| Crystal | Symmetry | System | Functional | Density of states within about 0.4 eV of the Fermi level [states/eV per atom] |
|---|---|---|---|---|
| rock-salt HfC | Fm-3m | Li substituting for Hf, 1 in 16 | PBEsol | 0.253 |